1. SiO2(101) (α-cristobalite) with 4.9 F nm⁻², ligand transfer F* + CF3COOH → CF3COO* + HF, which hands CF3COO to a top Si atom (originally bonded to 3 O and 1 F), 1.63 nm² supercell: ωB97M-V//r2SCAN+rVV10 (remark: not checked against measurements) adsorption energy before reaction (negative if bound) -0.51 eV, reaction energy (from the separated reactants to the separated products) 0.51 eV, reaction energy (from the separated reactants to the adsorbed products, before desorption) 0.64 eV, desorption energy of the gaseous product -0.13 eV